Computed values

Task: estimate the LAK with a full core hole on r2SCAN geometries result for an O atom (neighbours Ga at 1.84 Å (which has 4 O), In at 2.07 Å (5 O), In at 2.24 Å (6 O)) in amorphous In-Ga mixed oxide with a molar In-to-Ga ratio of 1:1 (sample 6, generated by quenching, no defect introduced, smeared by 1 eV, energy axis anchored to the peak position measured for ZnO) (remark: not checked against measurements; a learned potential made the glass).
Answer: peak cross-section of the O K-edge absorption (1st of 4 peaks) 1.04 Mb, peak cross-section of the O K-edge absorption (2nd of 4 peaks) 0.94 Mb, peak cross-section of the O K-edge absorption (3rd of 4 peaks) 0.85 Mb and peak cross-section of the O K-edge absorption (4th of 4 peaks) 0.39 Mb

Task: estimate the r2SCAN with a full core hole result for an O atom (neighbours In at 2.03 Å (which has 5 O), In at 2.10 Å (6 O), In at 2.12 Å (6 O)) in amorphous phase of In-Ga-Zn-O with 2:1:1 cation stoichiometry (sample 6, generated by quenching, no defect introduced, smeared by 1 eV, energy axis anchored to the peak position measured for ZnO) (remark: not checked against measurements; a learned potential made the glass).
Answer: peak cross-section of the O K-edge absorption (1st of 3 peaks) 1.07 Mb, peak cross-section of the O K-edge absorption (2nd of 3 peaks) 0.83 Mb and peak cross-section of the O K-edge absorption (3rd of 3 peaks) 0.42 Mb

Task: estimate the LAK with a full core hole on r2SCAN geometries result for an O atom (neighbours Ga at 1.88 Å (which has 4 O), Ga at 1.88 Å (5 O), In at 2.07 Å (5 O); 3.93 Å from the defect) at an O vacancy (charge 0; the missing O was bonded to 2 In, 1 Ga and 1 Zn; nearest metals Zn at 1.5 Å, In at 1.9 Å, Ga at 2.1 Å, In at 3.0 Å and Ga at 3.6 Å) in InGaZnO₄ (amorphous, quench rate = 3 K/ps) (1 eV broadening, energies calibrated against the measured ZnO peak) (remark: not checked against measurements; a learned potential made the glass; includes a lasting rearrangement of the glass).
Answer: peak cross-section of the O K-edge absorption (1st of 2 peaks) 0.62 Mb and peak cross-section of the O K-edge absorption (2nd of 2 peaks) 1.36 Mb

Q: What does r2SCAN with a full core hole give for an O atom (of a hydroxyl; neighbours Ga at 1.87 Å (which has 4 O), Ga at 2.06 Å (5 O); H at 0.972 Å; 0.97 Å from the defect) at interstitial H (charge +1; as a hydroxyl; nearest metals Ga at 2.4 Å, Ga at 2.5 Å, Ga at 2.6 Å, Ga at 2.8 Å and Ga at 3.1 Å) in amorphous In-Ga oxide (In:Ga = 1:5) (1 eV broadening, energy scale calibrated to ZnO's measured peak) (remark: not checked against measurements; a learned potential made the glass; includes a lasting rearrangement of the glass)?
A: The peak cross-section of the O K-edge absorption (1st of 3 peaks) is 1.41 Mb, the peak cross-section of the O K-edge absorption (2nd of 3 peaks) is 0.98 Mb and the peak cross-section of the O K-edge absorption (3rd of 3 peaks) is 0.44 Mb.

Q: What does LAK with a full core hole on r2SCAN geometries give for an O atom (neighbours Ga at 1.83 Å (which has 4 O), Zn at 1.93 Å (4 O), Ga at 2.04 Å (5 O)) in amorphous Ga-Zn oxide (Ga:Zn = 1:1) (defect-free, quenched sample 7, 1 eV broadening, energy scale calibrated to ZnO's measured peak) (remark: not checked against measurements; a learned potential made the glass)?
A: The peak cross-section of the O K-edge absorption (1st of 2 peaks) is 1.13 Mb and the peak cross-section of the O K-edge absorption (2nd of 2 peaks) is 0.61 Mb.

Q: What does r2SCAN with a full core hole give for an O atom (neighbours Ga at 1.85 Å (which has 5 O), In at 2.09 Å (5 O), In at 2.21 Å (6 O)) in amorphous phase of In-Ga-Zn-O with 3:1:1 cation stoichiometry (sample 7, generated by quenching, no defect introduced, smeared by 1 eV, energy axis anchored to the peak position measured for ZnO) (remark: not checked against measurements; a learned potential made the glass)?
A: The peak cross-section of the O K-edge absorption (1st of 3 peaks) is 0.76 Mb, the peak cross-section of the O K-edge absorption (2nd of 3 peaks) is 0.87 Mb and the peak cross-section of the O K-edge absorption (3rd of 3 peaks) is 0.43 Mb.

Q: What does r2SCAN with a full core hole give for an O atom (of a hydroxyl; neighbours Zn at 2.08 Å (which has 5 O), In at 2.23 Å (6 O), In at 2.28 Å (7 O); H at 0.973 Å; 0.97 Å from the defect) at interstitial H (charge +1; as a hydroxyl; nearest metals Zn at 2.5 Å, In at 2.7 Å, Zn at 2.7 Å, In at 2.8 Å and Ga at 3.1 Å) in amorphous In-Ga-Zn oxide (In:Ga:Zn = 2:3:1) (1 eV broadening, energy scale calibrated to ZnO's measured peak) (remark: not checked against measurements; a learned potential made the glass; includes a lasting rearrangement of the glass)?
A: The peak cross-section of the O K-edge absorption (1st of 2 peaks) is 1.26 Mb and the peak cross-section of the O K-edge absorption (2nd of 2 peaks) is 0.48 Mb.

Task: estimate the r2SCAN with a full core hole result for an O atom (neighbours In at 2.02 Å (which has 4 O), In at 2.08 Å (5 O), In at 2.32 Å (6 O), In at 2.44 Å (6 O); 2.48 Å from the defect) at an O vacancy (charge +2; the missing O was bonded to 3 In; nearest metals In at 2.3 Å, In at 2.3 Å, In at 2.4 Å, Zn at 3.1 Å and In at 3.6 Å) in amorphous In-Zn mixed oxide with a molar In-to-Zn ratio of 2:1 (1 eV broadening, energies calibrated against the measured ZnO peak) (remark: not checked against measurements; a learned potential made the glass).
Answer: peak cross-section of the O K-edge absorption (1st of 2 peaks) 1.02 Mb and peak cross-section of the O K-edge absorption (2nd of 2 peaks) 0.74 Mb

Task: estimate the r2SCAN with a full core hole result for an O atom (neighbours Ga at 1.79 Å (which has 4 O), Zn at 1.92 Å (3 O), Zn at 1.93 Å (4 O); 2.71 Å from the defect) at an O vacancy (charge 0; the missing O was bonded to 1 Ga and 2 Zn; nearest metals Ga at 1.6 Å, Zn at 1.6 Å, Zn at 1.7 Å, Zn at 3.2 Å and Ga at 3.3 Å) in amorphous Ga-Zn mixed oxide with a molar Ga-to-Zn ratio of 1:5 (1 eV broadening, energies calibrated against the measured ZnO peak) (remark: not checked against measurements; a learned potential made the glass).
Answer: peak cross-section of the O K-edge absorption (the only peak) 1.18 Mb

Task: estimate the LAK with a full core hole on r2SCAN geometries result for an O atom (of a hydroxyl; neighbours Zn at 1.99 Å (which has 4 O), Zn at 2.15 Å (4 O), Zn at 2.18 Å (5 O); H at 0.997 Å; 1.0 Å from the defect) at interstitial H (charge +1; as a hydroxyl; nearest metals Zn at 2.2 Å, Zn at 2.4 Å, Zn at 2.6 Å, Zn at 2.7 Å and In at 2.8 Å) in amorphous In-Zn mixed oxide with a molar In-to-Zn ratio of 1:5 (1 eV broadening, energies calibrated against the measured ZnO peak) (remark: not checked against measurements; a learned potential made the glass).
Answer: peak cross-section of the O K-edge absorption (1st of 2 peaks) 1.48 Mb and peak cross-section of the O K-edge absorption (2nd of 2 peaks) 1.16 Mb

Task: estimate the LAK with a full core hole on r2SCAN geometries result for an O atom (neighbours Zn at 2.02 Å (which has 5 O), In at 2.14 Å (6 O), In at 2.24 Å (5 O), In at 2.29 Å (5 O)) in amorphous In-Zn oxide (In:Zn = 5:1) (defect-free, quenched sample 4, 1 eV broadening, energy scale calibrated to ZnO's measured peak) (remark: not checked against measurements; a learned potential made the glass).
Answer: peak cross-section of the O K-edge absorption (1st of 3 peaks) 1.28 Mb, peak cross-section of the O K-edge absorption (2nd of 3 peaks) 0.61 Mb and peak cross-section of the O K-edge absorption (3rd of 3 peaks) 0.42 Mb

Task: estimate the r2SCAN with half a core hole result for an O atom (of a hydroxyl; neighbours Ga at 1.91 Å (which has 4 O), Zn at 2.02 Å (4 O); H at 0.984 Å; 0.98 Å from the defect) at interstitial H (charge +1; as a hydroxyl; nearest metals Ga at 2.5 Å, Zn at 2.5 Å, Zn at 2.8 Å, Ga at 3.0 Å and Zn at 3.3 Å) in amorphous Ga-Zn mixed oxide with a molar Ga-to-Zn ratio of 1:2 (1 eV broadening, energies calibrated against the measured ZnO peak) (remark: not checked against measurements; a learned potential made the glass; includes a lasting rearrangement of the glass).
Answer: peak cross-section of the O K-edge absorption (1st of 2 peaks) 0.94 Mb and peak cross-section of the O K-edge absorption (2nd of 2 peaks) 1.53 Mb

Q: What does LAK with a full core hole on r2SCAN geometries give for an O atom (neighbours Ga at 1.94 Å (which has 4 O), In at 2.17 Å (5 O), In at 2.18 Å (6 O), In at 2.24 Å (6 O)) in amorphous In-Ga mixed oxide with a molar In-to-Ga ratio of 2:1 (defect-free quenched model 5 in its rearranged, lower-energy state, convolved with a 1 eV broadening function, energy axis calibrated on the observed ZnO peak) (remark: not checked against measurements; a learned potential made the glass)?
A: The peak cross-section of the O K-edge absorption (1st of 2 peaks) is 1.57 Mb and the peak cross-section of the O K-edge absorption (2nd of 2 peaks) is 0.68 Mb.

Task: estimate the r2SCAN with half a core hole result for an O atom (neighbours Zn at 1.96 Å (which has 4 O), Zn at 1.99 Å (4 O), In at 2.17 Å (6 O), Zn at 2.21 Å (5 O)) in amorphous In-Zn mixed oxide with a molar In-to-Zn ratio of 1:2 (sample 1, generated by quenching, no defect introduced, smeared by 1 eV, energy axis anchored to the peak position measured for ZnO) (remark: not checked against measurements; a learned potential made the glass).
Answer: peak cross-section of the O K-edge absorption (1st of 3 peaks) 1.04 Mb, peak cross-section of the O K-edge absorption (2nd of 3 peaks) 1.08 Mb and peak cross-section of the O K-edge absorption (3rd of 3 peaks) 0.67 Mb

Q: What does r2SCAN with half a core hole give for the mean spectrum of 8 random O atoms in amorphous phase of In-Ga-Zn-O with 3:2:1 cation stoichiometry (sample 4, generated by quenching, no defect introduced, smeared by 1 eV, energy axis anchored to the peak position measured for ZnO) (remark: not checked against measurements; a learned potential made the glass)?
A: The peak cross-section of the O K-edge absorption (1st of 2 peaks) is 0.92 Mb and the peak cross-section of the O K-edge absorption (2nd of 2 peaks) is 0.97 Mb.

Task: estimate the r2SCAN with a full core hole result for an O atom (neighbours Zn at 1.94 Å (which has 5 O), Zn at 1.94 Å (4 O), In at 2.15 Å (6 O), In at 2.28 Å (5 O)) in amorphous phase of In-Ga-Zn-O with 2:1:3 cation stoichiometry (sample 4, generated by quenching, no defect introduced, smeared by 1 eV, energy axis anchored to the peak position measured for ZnO) (remark: not checked against measurements; a learned potential made the glass).
Answer: peak cross-section of the O K-edge absorption (1st of 2 peaks) 0.79 Mb and peak cross-section of the O K-edge absorption (2nd of 2 peaks) 0.93 Mb

Task: estimate the LAK with a full core hole on r2SCAN geometries result for an O atom (neighbours Ga at 1.86 Å (which has 4 O), Ga at 1.88 Å (5 O), In at 2.10 Å (5 O)) in amorphous In-Ga mixed oxide with a molar In-to-Ga ratio of 1:2 (sample 1, generated by quenching, no defect introduced, smeared by 1 eV, energy axis anchored to the peak position measured for ZnO) (remark: not checked against measurements; a learned potential made the glass).
Answer: peak cross-section of the O K-edge absorption (1st of 3 peaks) 1.11 Mb, peak cross-section of the O K-edge absorption (2nd of 3 peaks) 0.80 Mb and peak cross-section of the O K-edge absorption (3rd of 3 peaks) 0.69 Mb

Task: estimate the r2SCAN with half a core hole result for an O atom (of a hydroxyl; neighbours In at 2.11 Å (which has 6 O), Zn at 2.13 Å (5 O); H at 1.008 Å; 1.01 Å from the defect) at interstitial H (charge +1; as a hydroxyl; nearest metals In at 2.5 Å, In at 2.6 Å, Zn at 2.6 Å, In at 2.7 Å and Zn at 2.7 Å) in amorphous phase of In-Ga-Zn-O with 5:1:3 cation stoichiometry (1 eV broadening, energies calibrated against the measured ZnO peak) (remark: not checked against measurements; a learned potential made the glass).
Answer: peak cross-section of the O K-edge absorption (1st of 2 peaks) 0.95 Mb and peak cross-section of the O K-edge absorption (2nd of 2 peaks) 1.38 Mb

Q: What does LAK with a full core hole on r2SCAN geometries give for an O atom (neighbours Zn at 1.89 Å (which has 4 O), Ga at 1.92 Å (4 O), Ga at 1.95 Å (4 O), Zn at 2.09 Å (4 O)) in amorphous In-Ga-Zn oxide (In:Ga:Zn = 1:1:2) (defect-free, quenched sample 6, 1 eV broadening, energy scale calibrated to ZnO's measured peak) (remark: not checked against measurements; a learned potential made the glass)?
A: The peak cross-section of the O K-edge absorption (the only peak) is 1.20 Mb.

Q: What does r2SCAN with half a core hole give for an O atom (neighbours Ga at 1.86 Å (which has 4 O), Ga at 1.87 Å (5 O), Ga at 1.87 Å (5 O)) in amorphous Ga-Zn mixed oxide with a molar Ga-to-Zn ratio of 5:1 (sample 1, generated by quenching, no defect introduced, smeared by 1 eV, energy axis anchored to the peak position measured for ZnO) (remark: not checked against measurements; a learned potential made the glass)?
A: The peak cross-section of the O K-edge absorption (1st of 2 peaks) is 1.53 Mb and the peak cross-section of the O K-edge absorption (2nd of 2 peaks) is 0.49 Mb.

Q: What does r2SCAN with a full core hole give for an O atom (neighbours Ga at 1.86 Å (which has 4 O), Ga at 2.09 Å (6 O), In at 2.19 Å (6 O), In at 2.40 Å (6 O)) in amorphous In-Ga mixed oxide with a molar In-to-Ga ratio of 3:1 (defect-free quenched model 6 in its rearranged, lower-energy state, convolved with a 1 eV broadening function, energy axis calibrated on the observed ZnO peak) (remark: not checked against measurements; a learned potential made the glass)?
A: The peak cross-section of the O K-edge absorption (1st of 6 peaks) is 0.77 Mb, the peak cross-section of the O K-edge absorption (2nd of 6 peaks) is 0.76 Mb, the peak cross-section of the O K-edge absorption (3rd of 6 peaks) is 0.85 Mb, the peak cross-section of the O K-edge absorption (4th of 6 peaks) is 0.98 Mb, the peak cross-section of the O K-edge absorption (5th of 6 peaks) is 0.52 Mb and the peak cross-section of the O K-edge absorption (6th of 6 peaks) is 0.38 Mb.

Task: estimate the r2SCAN with half a core hole result for an O atom (neighbours In at 2.13 Å (which has 5 O), In at 2.14 Å (5 O), In at 2.29 Å (5 O), In at 2.29 Å (5 O); 2.79 Å from the defect) at an O vacancy (charge +2; the missing O was bonded to 3 In and 1 Zn; nearest metals In at 2.0 Å, Zn at 2.2 Å, In at 2.2 Å, In at 2.9 Å and Zn at 3.1 Å) in amorphous In-Ga-Zn oxide (In:Ga:Zn = 10:1:1) (1 eV broadening, energy scale calibrated to ZnO's measured peak) (remark: not checked against measurements; a learned potential made the glass; includes a lasting rearrangement of the glass).
Answer: peak cross-section of the O K-edge absorption (1st of 3 peaks) 1.18 Mb, peak cross-section of the O K-edge absorption (2nd of 3 peaks) 1.07 Mb and peak cross-section of the O K-edge absorption (3rd of 3 peaks) 0.54 Mb

Task: estimate the r2SCAN with a full core hole result for an O atom (neighbours Ga at 1.90 Å (which has 4 O), Zn at 1.99 Å (5 O), Ga at 2.00 Å (3 O); 2.53 Å from the defect) at an O vacancy (charge 0; the missing O was bonded to 3 Ga; nearest metals Ga at 2.2 Å, Ga at 2.3 Å, Ga at 2.3 Å, Zn at 2.8 Å and Ga at 3.1 Å) in amorphous phase of In-Ga-Zn-O with 1:4:1 cation stoichiometry (1 eV broadening, energies calibrated against the measured ZnO peak) (remark: not checked against measurements; a learned potential made the glass; includes a lasting rearrangement of the glass).
Answer: peak cross-section of the O K-edge absorption (1st of 3 peaks) 1.42 Mb, peak cross-section of the O K-edge absorption (2nd of 3 peaks) 0.66 Mb and peak cross-section of the O K-edge absorption (3rd of 3 peaks) 0.66 Mb